ordinary-density a-SiO<sub>2</sub> constructed with a bond-switching algorithm, one CH4 molecule, site of lowest insertion energy in one supercell, nearest atom of the unperturbed glass 3.25 Å from its center, tightest contact H–O 2.41 Å, thermal motion neglected by r²SCAN+rVV10 (remark: the glass is a bond-switching model) => harmonic wavenumber of the guest with the glass held still (7th highest mode) 1320 cm-1, harmonic wavenumber of the guest with the glass held still (8th highest mode) 1310 cm-1, harmonic wavenumber of the guest with the glass held still (9th highest mode) 1310 cm-1, harmonic wavenumber of the guest with the glass held still (10th highest mode) 190 cm-1, harmonic wavenumber of the guest with the glass held still (11th highest mode) 160 cm-1, harmonic wavenumber of the guest with the glass held still (12th highest mode) 150 cm-1
a-InGaZnO<sub>4</sub> (cooling rate 270 K/ps), O atom (bonded to 3 In and 1 Zn; 3.16 Å from the defect) at interstitial H (charge +1; as a hydroxyl; nearest metals Zn at 2.4 Å, In at 2.6 Å, Ga at 2.6 Å, In at 2.8 Å and In at 2.9 Å) by HSE06 on r²SCAN geometries (remark: such values missed their lab check; a learned potential made the glass) => quadrupole coupling C_Q of ¹⁷O -2.53 MHz